Calculated properties

Li3Mg4TaO8 in Cm by r2SCAN meta-GGA => ΔHf -2.81 eV per atom
LaSnSb2 in C2221 by r²SCAN+rVV10 => ΔHf -0.72 eV per atom
RbKSn4 in F-43m by r2SCAN meta-GGA => ΔHf -0.18 eV per atom
KTiO2 in R-3m by r²SCAN+rVV10 => ΔHf -2.65 eV per atom
YInTe2 in R-3m by rev-vdW-DF2 => ΔHf -1.01 eV per atom
NaSnS2 in R-3m by r²SCAN+rVV10 => ΔHf -0.83 eV per atom
chalcopyrite silver aluminum sulfide in I-42d by r²SCAN+D4 => ΔHf -0.91 eV per atom
YIF in P4/nmm by rev-vdW-DF2 => ΔHf -2.31 eV per atom
SrSbIF5 in P2_1/c by r²SCAN+rVV10 => ΔHf -2.84 eV per atom
Tb2MgPd in P4/mmm by r2SCAN meta-GGA => ΔHf -0.51 eV per atom
CAs2O5 in P2_12_12_1 by r²SCAN+rVV10 => ΔHf -1.29 eV per atom
OsBeGe in P3_212 by r2SCAN meta-GGA => ΔHf -0.17 eV per atom
Li2CaSi in Fm-3m by DFT (PBEsol) => ΔHf -0.35 eV per atom
Ca3LaPd4N4 in P4/mmm by r²SCAN+rVV10 => ΔHf -0.74 eV per atom
PaNiTl in F-43m by r2SCAN meta-GGA => ΔHf -0.15 eV per atom
Zr2CdZnAl4 in P4/mmm by r2SCAN meta-GGA => ΔHf -0.45 eV per atom
C54 niobium disilicide in Fddd by r²SCAN+rVV10 => ΔHf -0.54 eV per atom [observed: NbSi2 (hexagonal, P6222): formation enthalpy -138.1 kJ/mol (298 K)]
ScTc3C in Pm-3m by r²SCAN+rVV10 => ΔHf -0.11 eV per atom
lutetium monotelluride in P-6m2 by r2SCAN meta-GGA => ΔHf -1.30 eV per atom
Ti2O3(CNO)2 in P-1 by r²SCAN+D4 => ΔHf -1.29 eV per atom
Sr2ZnSi3 in Imm2 by r2SCAN meta-GGA => ΔHf -0.49 eV per atom
TaTc2Be in Fm-3m by r2SCAN meta-GGA => ΔHf -0.09 eV per atom
Cs2CaGeI6 in Amm2 by r²SCAN+rVV10 => ΔHf -1.37 eV per atom
Li3NiNCl in Imm2 by DFT (PBEsol) => ΔHf -0.85 eV per atom
Hg2TiTe4 in I-4 by r²SCAN+rVV10 => ΔHf -0.30 eV per atom
TeI2Br in C2/m by optB86b-vdW => ΔHf -0.09 eV per atom
Na7Lu3Ti2O12 in C2/m by HSE06 hybrid DFT => ΔHf -2.65 eV per atom
Li6AuZn in Pm-3 by r2SCAN meta-GGA => ΔHf -0.21 eV per atom
brannerite-type zinc metavanadate in C2/m by r²SCAN+rVV10 => ΔHf -2.37 eV per atom
TlOBr in R-3m by r²SCAN+rVV10 => ΔHf -0.71 eV per atom
ScPtAs in F-43m by r2SCAN meta-GGA => ΔHf -1.25 eV per atom
La4As3Te in R-3m by r2SCAN meta-GGA => ΔHf -1.88 eV per atom